First-principles data

Calculations on Mg3BN3 (No. 123) (+1.5% uniaxial strain along [001]) with evGW0@r2SCAN yield a calculated bandgap of 2.10 eV. With r2SCAN+D3(BJ)+SOC, we obtain for the Nb-Au compound NbAu4 (No. 139) a mean atomic volume of 17.1 A^3/atom. Calculations on CSe2 (P42/mnm) with r2SCAN+D3(BJ) (remark: doubtful) yield a unit-cell edge length a of 5.775 Å and a c-axis length of 5.567 Å. When ZnO (wurtzite, P63mc) is measured, the density is 5.67 g/cm³ (300 K). With DFT-PBEsol, we obtain for h-BN-type ZnO a mass density of 5.941 g/cm3, a mean nearest-neighbour (NN) spacing of 1.975 Å, a unit-cell edge length a of 3.421 Å, a c-axis length of 4.489 Å and an avg. NN distance at the O site (3 neighbors) of 1.975 Å.